Calculated properties

| Formula | System | Theory | Remark | Result |
|---|---|---|---|---|
| CH₃CH(CH₃)OH adsorbed on Mo(110) with an Br precoverage of 5.3 nm⁻² | 1.12 nm² cell | rev-vdW-DF2 | this method missed its lab check on clean surfaces; the layer rearranges into a higher form than its reference, and a lower one may exist | surface binding energy of the adsorbate, Eb (negative if bound) -0.77 eV; change in adsorption energy relative to the clean surface (positive = weaker binding) 0.26 eV |
| MoO₂Cl₂ on the N(CH₃)₂-modified Mo₃Si(110) slab (silicon termination, initial N(CH₃)₂ surface density 3.7 per nm²) | 1.35 nm² cell | RPBE//rev-vdW-DF2 | the same calculation in rev-vdW-DF2 missed its lab check on clean surfaces; the layer rearranges into a higher form than its reference, and a lower one may exist; the search may have missed a lower arrangement of the layer | surface binding energy of the adsorbate, Eb (negative if bound) 0.53 eV |
| CO₂-adsorbed hydroxylated m-HfO₂ (001) surface, 7.6 bridging OH groups/nm² | coverage 0.95 per nm², intact | HSE06-D3//r2SCAN+rVV10 | not checked against measurements; a bond of the surface opens | adsorption energy, negative when adsorption is favourable -0.76 eV |
| TaCl₅ on the 0.5 ML threefold-O (2×1) precovered W(110) surface | coverage 0.88 per nm², intact | rev-vdW-DF2 | not checked against measurements; at best metastable, as a reacted form is lower in r2SCAN+rVV10 | adsorption energy, negative when adsorption is favourable -1.42 eV |
| aniline/InAs(110) (clean surface) | coverage 0.64 per nm², intact | r2SCAN+rVV10 | this method missed its lab check | adsorption energy, negative when adsorption is favourable -1.23 eV |
| Ni(EtCp)2 adsorbed on Ni/Si-terminated NiSi(111) precovered with 5.2 Cl per nm² | 1.54 nm² cell | r2SCAN+rVV10//rev-vdW-DF2 | the same calculation in rev-vdW-DF2 missed its lab check on clean surfaces; the layer rearranges into a higher form than its reference, and a lower one may exist; the search may have missed a lower arrangement of the layer | surface binding energy of the adsorbate, Eb (negative if bound) -1.16 eV; change in adsorption energy relative to the clean surface (positive = weaker binding) 0.86 eV |
| TaCl₅ on Al-terminated Al₃Ta(110) with 17.2 H atoms per nm² preadsorbed | 1.4 nm² cell | RPBE//rev-vdW-DF2 | the same calculation in rev-vdW-DF2 missed its lab check on clean surfaces; the surface itself rearranges; it may split as it lands; the search may have missed a lower arrangement of the layer; may include a further rebuilding of the surface | surface binding energy of the adsorbate, Eb (negative if bound) -0.43 eV |
| AlH(CH3)2 adsorbed on Al-terminated RuAl(100) precovered with 6.5 CH3 per nm² | 1.07 nm² cell | optB88-vdW//rev-vdW-DF2 | the same calculation in rev-vdW-DF2 missed its lab check on clean surfaces | surface binding energy of the adsorbate, Eb (negative if bound) -1.18 eV; change in adsorption energy relative to the clean surface (positive = weaker binding) 0.79 eV |
| SiH₃Cl adsorbed on (112)-oriented, Si-terminated tetragonal WSi₂ after prior adsorption of 16.9 F atoms/nm² | 1.24 nm² cell | RPBE//rev-vdW-DF2 | the same calculation in rev-vdW-DF2 missed its lab check on clean surfaces; the surface itself rearranges; the layer has a lower arrangement that the search missed; may include a further rebuilding of the surface | surface binding energy of the adsorbate, Eb (negative if bound) 0.12 eV; change in adsorption energy relative to the clean surface (positive = weaker binding) -0.02 eV |
| MoCl5 adsorbed on bare β-Si3N4(0001) | coverage 0.67 per nm², intact | RPBE-D3//r2SCAN+rVV10 | not checked against measurements; partly dissociated, with a bond stretched by over 18%; the gap nearly closes, so it's sensitive to the cell and method; the surface is metastable, as it has a lower form; at best metastable, as a reacted form is lower in r2SCAN+rVV10 | adsorption energy, negative when adsorption is favourable -2.58 eV |
| SiF₂/MoSi₂(110) (tetragonal phase, Mo/Si-terminated) | - | optB88-vdW//rev-vdW-DF2 | the same calculation in rev-vdW-DF2 missed its lab check | surface binding energy of the adsorbate, Eb (negative if bound) -2.08 eV; E_f [HF(g)/SiH₄(g)/H₂(g) reference] -3.27 eV |
| WCl5 adsorbed on Si(111), with one CH3 on each top Si atom | coverage 0.87 per nm², intact | RPBE-D3//r2SCAN+rVV10 | not checked against measurements; the gap nearly closes, so it's sensitive to the cell and method | adsorption energy, negative when adsorption is favourable -0.60 eV |
| SiH₄ on the hfac-covered Ir(111) surface (1.9 hfac nm⁻²) | 1.61 nm² cell, hfac: hexafluoroacetylacetonate | rev-vdW-DF2 | this method missed its lab check on clean surfaces; it may split as it lands | surface binding energy of the adsorbate, Eb (negative if bound) -0.28 eV |
| Ni(iPr-amd)2 adsorbed on Al/Ni-terminated NiAl(110) precovered with 0.6 iPr-amd per nm² | 1.64 nm² cell, iPr-amd: N,N'-diisopropylacetamidinate | RPBE//rev-vdW-DF2 | the same calculation in rev-vdW-DF2 missed its lab check on clean surfaces; the layer rearranges into a higher form than its reference, and a lower one may exist | surface binding energy of the adsorbate, Eb (negative if bound) 2.02 eV; change in adsorption energy relative to the clean surface (positive = weaker binding) 1.03 eV |
| EtSH adsorbed on hydroxylated monoclinic ZrO2(-111), with 2.3 terminal OH, 2.3 bridging OH and 2.3 H2O per nm² | coverage 0.75 per nm², intact | HSE06-D3//r2SCAN+rVV10 | not checked against measurements | adsorption energy, negative when adsorption is favourable -1.02 eV |
| dicobalt hexacarbonyl tert-butylacetylene adsorbed on GaN(0001), with OH on three in four of the top Ga atoms and H2O on the rest | coverage 0.95 per nm², intact | HSE06-D3//r2SCAN+rVV10 | not checked against measurements; the slab has an unscreened polarization field; the surface is metastable, as it has a lower form | adsorption energy, negative when adsorption is favourable -0.96 eV |
| H2O2 adsorbed on hydroxylated β-Ga2O3(010), with 5.8 terminal OH and 5.8 bridging OH per nm² | coverage 0.73 per nm², intact | ωB97M-V//r2SCAN+rVV10 | not checked against measurements | adsorption energy, negative when adsorption is favourable -1.11 eV |
| AlF₃ adsorbed on the Pt(111) surface | - | r2SCAN+rVV10//rev-vdW-DF2 | the same calculation in rev-vdW-DF2 missed its lab check | surface binding energy of the adsorbate, Eb (negative if bound) -1.37 eV; E_f [reference phases: Al(s), HF(g), H₂(g)] -5.16 eV |
| SF₆/θ-TaN(0001) with a full monolayer of NH on the next-layer N positions | coverage 1.12 per nm², intact | rev-vdW-DF2 | not checked against measurements; an idealized termination; at best metastable, as a reacted form is lower in r2SCAN+rVV10 | adsorption energy, negative when adsorption is favourable -0.32 eV |
| aniline adsorbed on bare Ge(111), with adatoms and rest atoms (2×2) | coverage 0.60 per nm², intact | r2SCAN+rVV10 | this method missed its lab check; a bond of the surface opens | adsorption energy, negative when adsorption is favourable -0.86 eV |
| (CH₃)₂NNH₂ on Ru(0001) with 5.9 preadsorbed CH₃ per nm² | 1.02 nm² cell | rev-vdW-DF2 | this method missed its lab check on clean surfaces | surface binding energy of the adsorbate, Eb (negative if bound) -0.92 eV; change in adsorption energy relative to the clean surface (positive = weaker binding) 0.88 eV |
| Ti(NMe2)4 adsorbed on hydroxylated rutile SnO2(110), with 4.7 terminal OH and 4.7 bridging OH per nm² | coverage 0.78 per nm², intact | rev-vdW-DF2//r2SCAN+rVV10 | not checked against measurements; the gap nearly closes, so it's sensitive to the cell and method; depends on the slab's thickness; at best metastable, as a reacted form is lower in r2SCAN+rVV10 | adsorption energy, negative when adsorption is favourable -0.81 eV |
| TiCl4 adsorbed on Si/Ti-terminated Ti5Si3(0001) | - | optB88-vdW//rev-vdW-DF2 | the same calculation in rev-vdW-DF2 missed its lab check; the program warned about an electronic state | surface binding energy of the adsorbate, Eb (negative if bound) -2.77 eV; E_f [reference phases: Ti(s), HCl(g), H₂(g)] -7.84 eV |
| SF₆/Si₀.₅Ge₀.₅(100)-p(2×2), bare surface, buckled dimers | coverage 0.82 per nm², intact | ωB97M-V//r2SCAN+rVV10 | the same calculation in r2SCAN+rVV10 missed its lab check; one random arrangement of the alloy; at best metastable, as a reacted form is lower in r2SCAN+rVV10 | adsorption energy, negative when adsorption is favourable -0.30 eV |